Calculations on ScSn2NbO6 [Amm2] with PBEsol yield a polycrystalline transverse sound velocity of 2.603 km s⁻¹ and a ΘD (elastic) of 363.1 K.
With LDA, we obtain for Ca3Cd [Pm-3m] a density of states within about 0.2 eV of the Fermi energy of 1.257 states/eV per atom.
With r²SCAN, we obtain for NbIrCo2 [P4/mmm] (remark: without LO-TO splitting) a highest Γ-point phonon frequency of 241 cm^-1.
With OFR2, we obtain for Al4P3As [#160] a CBM effective mass of 0.33 m0.